{"compound": "alpha-sodium aluminum dioxide", "system": "neutral Na vacancy (V_{Na}), 28-atom supercell, +1.2% in-plane biaxial strain, (0001)-oriented in the ordered crystal's frame, pure-element reservoirs", "method": "DFT (PBEsol)", "remark": "doubtful: it includes the strain energy of another functional's geometry", "defect formation energy [eV]": 3.85}
{"compound": "Mg₄Zn₃O₇", "space_group": "C2/m", "system": "neutral Zn vacancy (V_{Zn}) (site 2 of 2), 56-atom supercell, elemental reference states", "method": "DFT (r2SCAN)", "defect formation energy [eV]": 4.67}
{"compound": "Cd₃S₂Te", "space_group": "P3m1", "system": "neutral Cd vacancy (V_{Cd}) (next to 1 S and 3 Te), 24-atom supercell, -3% in-plane biaxial strain, (0001)-oriented in the ordered crystal's frame, pure-element reservoirs", "method": "DFT (PBE)", "remark": "doubtful: it includes the strain energy of another functional's geometry", "defect formation energy [eV]": 0.19}
{"compound": "WCu", "space_group": "P4/mmm", "system": "neutral Cu-on-W antisite (Cu_{W}), W-rich chemical potentials, 32 atoms per supercell, biaxial ε∥ = -3% in (001)", "method": "DFT (LDA)", "remark": "doubtful: it includes the strain energy of another functional's geometry", "defect formation energy [eV]": -0.38}